cubic Rb$_{3}$VSe$_{4}$ (rubidium vanadium selenide) (space group #217), (110) surface plane, slab: large | the study of adsorption in HSE06+D4 (starting from r2SCAN's structures) | energy of adsorption of hydrogen from D4-corrected HSE06 0.16 eV